DFT results

Within GFN1-xTB (tight binding), Bi$_2$Te (P4/nmm, #129) (under 0.5 GPa) is found to have a cell volume per atom of 27 Å3/atom.
hafnium silicate (I4$_1$md, #109) was studied in GGA-PBE, where its electron effective mass equals 0.48 m0.
ThIrPb (P$\bar{6}$2m, #189) was studied in GGA-PBEsol, where its E$_{form}$ equals -0.6 eV/atom.
ZrTi$_2$N$_3$ (Immm, #71) was studied in optB88-vdW, where its density of electronic states g(E) within roughly 0.2 eV on either side of the Fermi level equals 0.428 states/eV per atom.
In$_4$TeSe$_2$S (P3m1, #156) was studied in PBE+D3(BJ), where its crystal density equals 5.406 g/cc, its average distance from each atom to its closest neighbor equals 2.672 angstrom, its a-axis lattice constant equals 4.057 angstrom and its mean distance d$_{avg}$ of the 4 nearest atoms from the In site equals 2.702 angstrom.
Sc$_2$InPAs$_2$ (P$\bar{6}$m2, #187) was studied in SevenNet-l3i5 (machine-learned potential), where its cell volume per atom equals 26 Å3/atom.
sodium lanthanum titanate (P4/mmm, #123) (ε_[010] = +2.4%, uniaxial) was studied in GGA-PBE, where its theoretical electronic band gap equals 1.9 eV.
Within rigid-ion Morse (force field), Ba$_2$SrTi$_3$O$_9$ (Cmmm, #65) (ε_[100] = -1.6%, uniaxial) is found to have a cell volume per atom of 12 Å3/atom.
Within GGA-PBEsol, chalcopyrite zinc germanium phosphide (I$\bar{4}$2d, #122) (+1.5% strain along the [001] axis, no transverse cell relaxation) is found to have an electron effective mass of 0.35 m0.
Within PW91, zinc-blende SnGe is found to have a cell volume per atom of 31 Å3/atom.
Within GGA-PBEsol, BeCdHgSe$_3$ (P3m1, #156) is found to have a polycrystalline shear modulus in the Voigt-Reuss-Hill approximation of 17.88 GPa, a VRH-averaged elastic modulus E of 48.43 GPa, a C$_{11}$ of 73.46 GPa, a C$_{12}$ of 38.36 GPa and a C$_{13}$ of 42.54 GPa.
TaRuCN (Pmm2, #25) (under 4 GPa) was studied in GGA-PBE, where its theoretical electronic band gap equals 0.0 eV.